{"compound": "Ni₂VReO₆", "space_group": "No. 146", "method": "DFT (r2SCAN)", "D_calc [g cm⁻³]": 7.43, "formation energy with respect to competing phases [meV/atom]": 72, "cohesive energy [eV atom⁻¹]": 5.56, "density of states at the Fermi energy [per eV per atom]": 0.10}
{"compound": "CaFe2P2", "space_group": "I4/mmm", "method": "DFT (PBEsol)", "D_calc [g cm⁻³]": 5.13, "density of states at the Fermi energy [per eV per atom]": 0.38}
{"compound": "tin tungstate", "space_group": "No. 109", "method": "r²SCAN+U", "D_calc [g cm⁻³]": 8.52}
{"compound": "Ta2Os", "space_group": "P-3m1", "method": "DFT (PBE)", "D_calc [g cm⁻³]": 18.31, "formation energy with respect to competing phases [meV/atom]": 19, "cohesive energy [eV atom⁻¹]": 8.53, "density of states at the Fermi energy [per eV per atom]": 0.41}
{"compound": "Li5BiI2", "space_group": "P63mc", "method": "r²SCAN+rVV10", "D_calc [g cm⁻³]": 3.77, "cohesive energy [eV atom⁻¹]": 2.65}
{"compound": "Rb₂CaBr₄", "space_group": "No. 139", "method": "r²SCAN+rVV10", "D_calc [g cm⁻³]": 3.31, "formation energy with respect to competing phases [meV/atom]": 38, "cohesive energy [eV atom⁻¹]": 3.52}
{"compound": "SrFeO3", "space_group": "R-3m", "method": "r²SCAN+U", "D_calc [g cm⁻³]": 5.29, "measured": "SrFeO3 (perovskite, Pm-3m): density 5.488 g/cm³ (from unit-cell volume)"}
{"compound": "SiB3O6", "space_group": "C2", "method": "DFT (PBE)", "D_calc [g cm⁻³]": 0.89, "formation energy with respect to competing phases [meV/atom]": 66, "cohesive energy [eV atom⁻¹]": 6.56}
{"compound": "MgCrF6", "space_group": "R-3", "method": "r²SCAN+U", "D_calc [g cm⁻³]": 3.29, "formation energy with respect to competing phases [meV/atom]": -50}
{"compound": "CrVTeBr3", "space_group": "Ima2", "method": "r²SCAN+U+rVV10", "D_calc [g cm⁻³]": 4.90, "density of states at the Fermi energy [per eV per atom]": 0.212}
{"compound": "BaAgTeCl", "space_group": "P4/nmm", "method": "r²SCAN+rVV10", "D_calc [g cm⁻³]": 5.92, "formation energy with respect to competing phases [meV/atom]": 2, "cohesive energy [eV atom⁻¹]": 4.01}
{"compound": "chromium trioxide", "space_group": "No. 40", "method": "r²SCAN+rVV10", "D_calc [g cm⁻³]": 3.02, "formation energy with respect to competing phases [meV/atom]": 43, "cohesive energy [eV atom⁻¹]": 4.73, "measured": "density 2.8 g/cm³, cohesive energy 4.4911 eV per atom (rhombic, 0 K)"}
{"compound": "EuCoGa₅", "space_group": "No. 123", "method": "DFT (r2SCAN)", "D_calc [g cm⁻³]": 7.61, "formation energy with respect to competing phases [meV/atom]": 51, "cohesive energy [eV atom⁻¹]": 3.38, "density of states at the Fermi energy [per eV per atom]": 0.37}
{"compound": "Sr₂Cu₂O₅", "space_group": "No. 123", "method": "DFT (PBEsol)", "D_calc [g cm⁻³]": 5.80, "density of states at the Fermi energy [per eV per atom]": 0.63}
{"compound": "Na₃Co₂O₅", "space_group": "No. 12", "method": "r²SCAN+U", "D_calc [g cm⁻³]": 4.53, "formation energy with respect to competing phases [meV/atom]": 37}
{"compound": "RbNaCrO4", "space_group": "P63", "method": "r²SCAN+rVV10", "D_calc [g cm⁻³]": 2.97, "formation energy with respect to competing phases [meV/atom]": 49, "cohesive energy [eV atom⁻¹]": 4.54}
{"compound": "Pt₃Al₃Si₄", "space_group": "No. 229", "method": "DFT (PBE)", "D_calc [g cm⁻³]": 8.07, "cohesive energy [eV atom⁻¹]": 5.08, "density of states at the Fermi energy [per eV per atom]": 0.13}
{"compound": "LuFe₂O₄", "space_group": "No. 6", "method": "r²SCAN+U", "D_calc [g cm⁻³]": 7.46, "formation energy with respect to competing phases [meV/atom]": 27}
{"compound": "KGaGeS4", "space_group": "C2", "method": "r²SCAN+rVV10", "D_calc [g cm⁻³]": 2.59, "formation energy with respect to competing phases [meV/atom]": 48, "cohesive energy [eV atom⁻¹]": 3.77}
{"compound": "Zn2GaCr3O8", "space_group": "R-3m", "method": "DFT (r2SCAN)", "D_calc [g cm⁻³]": 5.58, "formation energy with respect to competing phases [meV/atom]": 5, "cohesive energy [eV atom⁻¹]": 4.99}
{"compound": "PrSbTe", "space_group": "No. 62", "method": "DFT (PBE)", "D_calc [g cm⁻³]": 6.97, "formation energy with respect to competing phases [meV/atom]": 19}
{"compound": "Ti₂Cd", "space_group": "No. 139", "method": "DFT (r2SCAN)", "D_calc [g cm⁻³]": 6.34, "cohesive energy [eV atom⁻¹]": 3.56, "density of states at the Fermi energy [per eV per atom]": 0.56}
{"compound": "Mn₂PSe", "space_group": "No. 5", "method": "r²SCAN+rVV10", "D_calc [g cm⁻³]": 4.16, "cohesive energy [eV atom⁻¹]": 3.78, "density of states at the Fermi energy [per eV per atom]": 0.298}
{"compound": "GdPdCd", "space_group": "No. 189", "method": "DFT (PBE)", "D_calc [g cm⁻³]": 9.25, "formation energy with respect to competing phases [meV/atom]": -7, "cohesive energy [eV atom⁻¹]": 3.40, "density of states at the Fermi energy [per eV per atom]": 0.90}